Calculations on orthorhombic Al1 Ga3 P2 Sb2 in Pmm2, orthorhombic with DFT (PBEsol) yield a formation enthalpy of -0.22 eV per atom.
With SCAN, we obtain for orthorhombic Ag2 S1 Se3 Si1 Zn1 in Pmn2₁, orthorhombic (remark: doubtful: it includes the strain energy of another functional's geometry) an enthalpy of mixing ΔH_mix from the Pmn21 end members Ag₂ZnSiS₄ and Ag₂ZnSiSe₄ of -3.938 meV per atom.
Calculations on hexagonal C2 Ga1 In1 Sc4 in P6̄m2, hexagonal with DFT (r2SCAN) yield a calculated band-gap energy of 0.00 eV.
Calculations on Ti3Mo5 in Fmmm with DFT (r2SCAN) yield an electrical resistivity at 300 K of 18.2 uOhm cm.
With DFT (PBEsol), we obtain for monoclinic Ba1 Rb2 S4 Th1 in P2/m, monoclinic (on the lattice of Rb2BaThSe4) (remark: without LO-TO splitting) an ω_max(Γ) of 263 cm^-1.
Calculations on orthorhombic K1 Na2 P1 in Pmmn, orthorhombic with PET-OMat-S (machine-learned potential) yield a Voigt–Reuss–Hill shear modulus of 9.78 GPa, a Hill Young's modulus EH of 24.27 GPa, a ν_VRH of 0.241, a polycrystalline longitudinal sound velocity of 4.134 km/s, a vt (polycrystal) of 2.416 km/s and a Debye temperature ΘD from the average sound velocity of 260.4 K.
With r²SCAN+SOC, we obtain for rhombohedral Cu1 In4 P4 Se1 in R3m, rhombohedral (remark: doubtful: it includes the strain energy of another functional's geometry) a formation enthalpy of -0.32 eV per atom.
With SevenNet-0 (machine-learned potential), we obtain for rhombohedral Ag2 Cu1 Mg4 in R3̄m, rhombohedral (remark: without LO-TO splitting) an ω_max(Γ) of 224 cm^-1.
With hybrid DFT (HSE06), we obtain for orthorhombic Hf1 Si2 Ta3 in Fmm2, orthorhombic an electronic density of states near the Fermi level (within about 0.4 eV) of 0.428 states/eV per atom.
Calculations on Ba2SrH3O3Br3 in R3 (+1% uniaxial strain along [11-20]) with optB88-vdW yield an energy relative to the unstrained structure of 0.243 meV per atom and an axial stress under uniaxial loading (tensile positive) of 0.359 GPa.
Calculations on rhombohedral C1 S1 Sc2 in R3̄m, rhombohedral with DFT (LDA) yield an atomic volume of 14.3 Å³/atom.
With HISS, we obtain for TiZnIn2 in P4/mmm (on the lattice of ScZnIn2) a calculated band-gap energy of 0.00 eV.
With AM05, we obtain for monoclinic C2 Ge1 Si2 Sn5 in Cm, monoclinic an atomic volume of 22.3 Å³/atom.
With DFT (PBEsol), we obtain for hexagonal Ni1 Ru1 V1 in P6̄m2, hexagonal a K0 of 261 GPa.
Calculations on tetragonal Cd1 Pb1 Se2 in P4/mmm, tetragonal with vdW-DF2 (remark: without LO-TO splitting) yield an ω_max(Γ) of 112 cm^-1.
Calculations on tungstenite (WS₂) in P6₃/mmc, hexagonal (+1.2% shear strain between [0001] and [11-20]) with r²SCAN+D3(BJ) yield a mean nearest-neighbor separation of 2.405 Å, a shortest S–X distance (X in the first shell) of 2.405 Å and a maximum first-shell S–neighbour separation r_max of 2.406 Å.